Simulation summary

clean ruthenium (0001) surface, reaction Ru(tmm)(CO)3 → Ru(tmm)(CO)2* + CO* (Ru(tmm)(CO)3 = tricarbonyl(trimethylenemethane)ruthenium), lateral cell area: 1.01 nm² by rev-vdW-DF2//r2SCAN+rVV10 (remark: r2SCAN+rVV10 missed its lab check on barriers; an unconfirmed saddle; the adsorbed molecule has a nearly broken bond) -> activation barrier (from the adsorbed state) 0.20 eV
Si(111), with one H on each top Si atom, etch step (*Si)SiI3 + H2O(g) → *SiH + SiI3(OH)(g) (H2O breaking the last Si-Si back bond), 1.15 nm² cell by r2SCAN+rVV10 (remark: its k-points omit Γ, so the gap may be too wide) -> lowest unoccupied level of the slab (after the step, with any gaseous product gone, relative to vacuum) -3.62 eV
[AlMe2Cl]2 adsorbed on bare Cu(111), not dissociated, surface concentration 0.67E14 cm-2 by r2SCAN+rVV10 (remark: this method missed its lab check; at best metastable, as a reacted form is lower in r2SCAN+rVV10) -> adsorption energy (negative if bound) -0.71 eV
reaction Rh(C2H4)2(Cp)* → Rh(C2H4)2* + (Cp)* on Rh(111) by optB88-vdW//rev-vdW-DF2 (remark: the same calculation in rev-vdW-DF2 missed its lab check; the path may rise further; only an estimate, as no saddle converged) -> activation barrier from the adsorbed reactant 0.51 eV, energy of the transition state relative to the gas-phase reactant -0.86 eV
clean (-111) facet of monoclinic HfO2, reaction HfCp(NMe2)3 → Hf(C5H5)(NMe2)2* + NMe2* (dissociative adsorption), 1.31 nm² slab cell by ωB97M-V//r2SCAN+rVV10 (remark: not checked against measurements; a more strongly bound state lies off this path) -> adsorption energy before reaction (negative if bound) -3.22 eV
amorphous InGaZnO4 of low density (4.75 g/cm³), O atom (of a hydroxyl; neighbours Ga at 1.81 Å (which has 4 O), Zn at 1.96 Å (4 O); H at 1.034 Å; 1.03 Å from the defect) at interstitial H (charge +1; as a hydroxyl; nearest metals Ga at 2.2 Å, Zn at 2.3 Å, Zn at 2.4 Å, In at 3.1 Å and Ga at 3.1 Å) by LAK with a full core hole on r2SCAN geometries (remark: such values missed their lab check; a learned potential made the glass; includes a lasting rearrangement of the glass) -> shift of the onset of the O K-edge absorption (relative to the same atom without the defect) 1.27 eV, shift of the centroid of the O K-edge absorption (relative to the same atom without the defect) 0.93 eV
quartz (SiO2) (P3221), F–F complex (F_O–F_i), C1 geometry, q = 0 by r2SCAN -> bond length F-Si (the shortest at the defect) 1.581 Å, bond length F-Si (the 2nd shortest at the defect) 1.589 Å, net spin moment 0 μB
F at the Σ3 (111)[1-10] symmetric tilt grain boundary in bcc Mo, interstitial, 1.45 solute atoms per nm² by r2SCAN -> shortest F-Mo distance 2.22 Å, Bader charge of the F solute -0.82 e, expansion normal to the boundary, relative to the clean one 0.13 Å
AlN(0001), with NH2 on three in four of the top Al atoms and NH3 on the rest, reaction NH2* + BuPO3H2 → O2P(OH)Bu* + NH3 (BuPO3H2 = butylphosphonic acid), 1.00 nm² cell by r2SCAN+rVV10 (remark: not checked against measurements; the polar slab has an unscreened field) -> reaction energy (from the separated reactants to the separated products) -1.16 eV
W(CO)/W(110) by optB88-vdW//rev-vdW-DF2 (remark: the same calculation in rev-vdW-DF2 missed its lab check) -> formation energy (against W(s), CH4(g), H2O(g) and H2(g)) 1.82 eV
HfCl4 on hydroxylated monoclinic ZrO2(-111) with 4.5 bridging OH per nm², not dissociated, surface concentration 0.75E14 cm-2 by ωB97M-V//r2SCAN+rVV10 (remark: not checked against measurements; a bond of the surface opens) -> adsorption energy (negative if bound) -3.70 eV
SrTiO3/CaHfO3 superlattice (perovskite structure, (001) orientation), 1 and 1 cation planes in turn, stress-free, space group Pc, pseudocubic axes a ≤ b, single domain at 0 K and fixed strain by PBEsol (remark: the same calculation in r2SCAN+rVV10 missed its lab check; the cell is polar, so this may be a frozen ferroelectric's response; omits the quantum motion that keeps real SrTiO3 non-polar) -> mean static permittivity 51.3, static permittivity normal to the layers 64.9, static permittivity along a 44.5, static permittivity along b 44.5, static permittivity along c 65.0
otherwise H-saturated Si(110), reaction PH3(g) → PH2* + H* (dissociative adsorption) at two bonded surface atoms (bare Ge and bare Ge), 1.25 nm² slab cell by r2SCAN+rVV10 -> P-Ge distance at the transition state (a bond that the reaction forms) 2.34 Å, H-Ge distance at the transition state (a bond that the reaction forms) 1.96 Å, P-H distance at the transition state (a bond that the reaction breaks) 1.65 Å, lower bound on the transition state's imaginary frequency 881 cm-1
Nb atom occupying an Ru site in amorphous Ru50Ta50, averaged over sites by RPBE on r2SCAN geometries (remark: not checked against measurements; a learned potential made the glass; only 2 sites gave a value) -> substitution energy (against bulk Nb and bulk Ru) 0.53 eV
anatase TiO2 (I41/amd), F dopant on an O site (F_O) by r2SCAN -> Bader charge of the F atom (defect charge +1) -0.78 e
indium zinc oxide (amorphous, 1 In per 3 Zn), Zn atom (bonded to 4 O; 3.13 Å from the defect) at an O vacancy (charge 0; the missing O was bonded to 2 In and 2 Zn; nearest metals In at 1.7 Å, Zn at 2.3 Å, In at 2.5 Å, Zn at 2.6 Å and Zn at 3.1 Å) by LAK on r2SCAN geometries (remark: such values missed their lab check; a learned potential made the glass; it may ionize in a larger cell; includes a lasting rearrangement of the glass) -> quadrupole coupling C_Q of ⁶⁷Zn 22.9 MHz
near-interface oxygen vacancy in a-Al2O3/a-InGa3Zn2O8, 1.2 Å into the amorphous Al2O3 from interface 1, total charge 0, reaction: the O vacancy + H2 → 2 H on its cations by HSE06 (remark: one path at one site in one model; not checked against measurements) -> energy of the initial state relative to the neutral site alone and H2 in the gas 0.77 eV, energy of the transition state relative to the neutral site alone and H2 in the gas 1.29 eV
4H-SiC (P63mc), Ca on Si's site, 4H polytype, quasi-cubic (k) Si site, charge +1, 3 unpaired electrons, no free-carrier scattering, 1e20 defects/cm³, averaged over directions by HSE06 (partly with r2SCAN force constants) + T-matrix and Boltzmann transport (remark: the same calculation in r2SCAN missed its lab check on dopants that give free carriers; the defect's scattering is probably a little low; leaves out scattering by the defect's spin or reorientation; from a small supercell, whose images affect the defect strongly) -> lattice thermal conductivity at 300 K (free paths limited by boundaries to 20 nm) 24.5 W/(m K), lattice thermal conductivity at 300 K (free paths limited by boundaries to 100 nm) 50.4 W/(m K), lattice thermal conductivity at 300 K (free paths limited by boundaries to 1000 nm) 81.7 W/(m K)
AlN, layered hexagonal, buckling suppressed by constraint, In dopant on 33.3% of cation sites, in-plane lattice fixed to that of wurtzite (0001) at +2% biaxial strain, one Al32In16N48 special quasirandom structure by HSE06 on r2SCAN+rVV10 geometries (remark: not checked against measurements) -> highest filled level relative to the wurtzite film's (aligned at the anions) 0.66 eV, lowest empty level relative to the wurtzite film's (aligned at the anions) 0.44 eV
B2 LuAu, r2SCAN-optimized geometry by LAK + Boltzmann transport with a constant mean free path (remark: the same calculation in r2SCAN missed its lab check) -> ordinary weak-field Hall coefficient at 295 K (negative if electron-like) 0.725 ×10⁻¹⁰ m³/C
(33-62) twin boundary of WC-structured TaN by PBEsol (remark: not checked against measurements; the cut leaves faces that lie above the crystal's plain ones) -> work of separation 4.78 J/m²
RuAl (CsCl prototype) with Al replaced by Co at the Σ5 [001](310) STGB, solute coverage of 1.18 nm⁻² by PBEsol -> magnetic moment of the Co solute 1.38 μB
otherwise H-covered InN(0001), reaction In(CH3)3(g) + NH2* → NH(In(CH3)2)* + CH4(g) (exchange with a surface group; the two bonds swap partners) at a surface In atom, H on three top atoms in four, a neighbouring In bears H, 1.30 nm² cell by r2SCAN+rVV10 (remark: not checked against measurements; the surface rearranged as it relaxed) -> adsorption energy before reaction (negative if bound) -0.63 eV, reaction energy (from the separated reactants to the separated products) -1.23 eV, reaction energy (from the separated reactants to the adsorbed products, before desorption) -1.61 eV, desorption energy of the gaseous product 0.37 eV
thermal ALD of RuSi on Ru/Si-terminated CsCl-type RuSi(110) from Ru(C6H6)(chd), then SiHCl3, then H2, doses: 10 Pa for 2 s then 100 Pa for 10 s then 100 Pa for 10 s, with 5 s purges, chd: 1,3-cyclohexadiene by a mean-field microkinetic model on rev-vdW-DF2 (worse than guessing on published processes) (remark: this model missed its lab check; growth from the precursor alone may be false; the model has no sink for the precursor's carbon, so any that stays limits growth; no sign that the precursor is stable; some by-products' volatility is assumed; the precursor may go on decomposing, so the real window may end far lower; the film may be impure) -> highest temperature of the ALD window (scanned from 50 to 400 °C) 400 °C
Al2O3 film on a cation-terminated (001) In0.5Ga0.5As substrate, O atom (bonded to 1 Al at 1.82 Å, 1 Ga at 1.91 Å and 1 In at 2.25 Å; 0.8 Å into the amorphous Al2O3 from the interface) in a stack by HSE06 (remark: one small model of the interface; the alloy is an ordered stand-in) -> intrinsic-atomic-orbital (IAO) charge of O (ground state) -0.81 e
amorphous oxide with a metal composition of In:Ga:Zn = 2:1:2, O atom (neighbours Ga at 1.85 Å (which has 3 O), Zn at 2.11 Å (5 O), Zn at 2.15 Å (5 O), In at 2.30 Å (5 O); 2.78 Å from the defect) at an O vacancy (charge +1; the missing O was bonded to 2 In, 1 Ga and 1 Zn; nearest metals Ga at 1.8 Å, Zn at 1.9 Å, In at 2.7 Å, In at 2.8 Å and Zn at 3.3 Å) by HSE06 on r2SCAN geometries (remark: not checked against measurements; a learned potential made the glass; this form is never the stable one in HSE06) -> isotropic ¹⁷O hyperfine coupling -34.3 MHz, principal ¹⁷O hyperfine value (smallest in size) -25.7 MHz, principal ¹⁷O hyperfine value (middle in size) -25.8 MHz, principal ¹⁷O hyperfine value (largest in size) -51.6 MHz
dissociation of adsorbed CHNH2 into CHNH* and H* on Si-terminated NiSi2(111) by RPBE//rev-vdW-DF2 (remark: not checked against measurements) -> reaction energy (each species adsorbed separately) 0.08 eV
germanium-doped Hf0.5Zr0.5O2, antipolar orthorhombic phase (Pbca), dopant concentration 6.25% of cation sites, epitaxially strained to the (001) plane of the polar phase at -3% biaxial strain, in its own lowest-energy orientation, single Hf15Zr15Ge2O64 SQS by r2SCAN+rVV10 (remark: not checked against measurements) -> shortest edge of the pseudocubic cell 4.867 Å, middle edge of the pseudocubic cell 5.119 Å, longest edge of the pseudocubic cell 5.243 Å
amorphous oxide with a metal composition of In:Ga:Zn = 3:2:1, In atom (with a share of the trapped electrons; neighbours O at 2.08, 2.20 and 2.32 Å; nearest metal In at 3.14 Å; 1.65 Å from the defect) at an O vacancy (charge 0; the missing O was bonded to 2 In and 1 Ga; nearest metals In at 1.7 Å, In at 1.8 Å, Ga at 2.4 Å, In at 3.0 Å and Ga at 3.4 Å) by r2SCAN (remark: not checked against measurements; a learned potential made the glass; with the core hole its sign may differ) -> initial-state In 1s binding-energy shift (relative to its element's mean in the defect-free film) 0.10 eV, initial-state In 1s binding-energy shift (relative to the same atom without the defect) 0.17 eV
pair of bare W(110) and, as its reference, amorphous SiO2 with 4.1 OH/nm², initial uptake of MoOCl4 after the inhibitor aniline (100 Pa; a full layer wherever it stays), p_precursor = 10 Pa by transition-state theory on optB88-vdW//r2SCAN+rVV10 (no better than guessing on published processes) (remark: r2SCAN+rVV10 missed its lab check on sticking probabilities; first steps on ideal surfaces, not a film's selectivity; one patch of a glass that a learned potential made; the slab has a lower form; this approach missed its lab check on selectivity; uptake on W(110) may be too high) -> log10 of the uptake rate on W(110) over that on SiO2 (250 °C) 1.1, log10 of the uptake rate on W(110) over that on SiO2 (400 °C) 1.9, log10 of the uptake rate on W(110) over that on SiO2 (550 °C) 2.4
defect complex V_O + 2 H near the heterointerface of an amorphous Al2O3 film on amorphous InGaZn4O7, 1.0 Å into the a-InGaZn4O7 from interface 1 by HISS (remark: one site in one model; a lower structure may be missing; the passivant doesn't stay bonded at the defect; not checked against measurements) -> passivation reaction energy (negative if exothermic) exchanging atoms with H2 molecules (Fermi level at mid-gap of amorphous InGaZn4O7) -2.98 eV
CH3C(C)CH2(ads) → CH3CC(ads) + CH2(ads) on Al3Ta(110) with Al termination by RPBE//rev-vdW-DF2 -> activation barrier from the adsorbed reactant 1.12 eV